Simulation summary

hexagonal Fe<sub>4</sub>GeTe in P-62m by r2SCAN meta-GGA -> magnetization M 1.7 Bohr magnetons per atom